According to GGA-PBEsol, Pb2ZrTiO6 in P4mm (remark: without LO-TO splitting) has a highest zone-center phonon of 764 cm⁻¹.

At the PET-MAD-S 1.6 (machine-learned potential) level, CdZnSeTe in R3m (ε_biax = +1.6% in the (0001) plane, all other strains zero) (remark: without LO-TO splitting) shows a highest zone-center phonon of 195 cm⁻¹.